First-principles data

Q: What does PBEsol give for Li$_2$GeTe$_3$ (#44)?
A: The formation energy is -0.46 eV per atom.

Task: estimate the HSE06 result for Cd$_2$HgZnSe$_3$S (#25) (biaxially strained by +2.4% in the (001) plane, cell otherwise fixed).
Answer: computed band gap 1.06 eV

Task: estimate the r2SCAN result for Zr$_3$MoAu$_2$ (#123).
Answer: density of states within about 0.2 eV of the Fermi level 0.845 states/eV per atom, Drude plasma energy (mean over directions) 4.129 eV, Drude plasma energy (in the basal plane) 4.379 eV, Drude plasma energy (along c) 3.577 eV, resistivity times mean free path, ρλ (mean over directions) 12.10 10⁻¹⁶ Ω m² and resistivity times mean free path, ρλ (in the basal plane) 10.87 10⁻¹⁶ Ω m²

Task: estimate the SevenNet-0 (machine-learned potential) result for AgGa$_2$SbTe$_2$ (#119) (at the lattice parameters of AgGa$_2$AsTe$_2$).
Answer: lowest optical phonon at the zone centre (negative if imaginary) 19.37 cm⁻¹